DFT results

HISS run on Si vacancy with added 3 H near the interface of SiO2 on the polar faces of 4H-SiC, d = 0.7 Å into 4H-SiC, interface 1: SiO2/Si-face 4H-SiC(0001) (remark: one site in one model; shallow levels aren't counted; the passivant doesn't stay bonded at the defect; the defect moves or rebonds away from this site; includes a wider rearrangement of the stack; its rebonding leaves an atom further out short of a bond; its depth differs with its charge) finished: stable charge with the Fermi level at the VBM of 4H-SiC = 4 e, stable charge with the Fermi level at the CBM of 4H-SiC = -1 e